Computed values

Formula  Symmetry  Functional  Hyperbolic spectral bandwidth Δ(ħω) [eV]  avg. Im ε<sub>inter</sub> for λ from 800 to 2500 nm
ZnNi<sub>9</sub>Co<sub>2</sub>  P4/mmm, no. 123  r2SCAN  0.00  46
Ca2YRh  Amm2  r2SCAN+rVV10  0.00  35
Zn<sub>2</sub>Cu<sub>15</sub>Ba<sub>2</sub>  R-3m, no. 166  r2SCAN  0.00  60
Ga<sub>2</sub>InPd<sub>2</sub>Sr  P-3m1, no. 164  r2SCAN  0.27  26
Zn<sub>4</sub>Au<sub>3</sub>MgCa<sub>2</sub>  P-4m2, no. 115  r2SCAN  0.00  38
Ag<sub>3</sub>Pd<sub>2</sub>Ca  P6/mmm, no. 191  r2SCAN  0.00  26
Ga<sub>2</sub>Zn<sub>3</sub>Y<sub>3</sub>  Cmcm, no. 63  r2SCAN  0.00  38
Al<sub>2</sub>Zn<sub>5</sub>Ag<sub>4</sub>  P2/m, no. 10  r2SCAN  0.00  62
Hf6MoAl  I4/mmm  r2SCAN  0.00  47
Sr3Ag4Ge2  C2/m  r2SCAN  0.42  28
AgMgCa<sub>2</sub>  Amm2, no. 38  r2SCAN  0.00  29
Zn<sub>6</sub>PtIr<sub>2</sub>  P6/mmm, no. 191  r2SCAN  0.00  30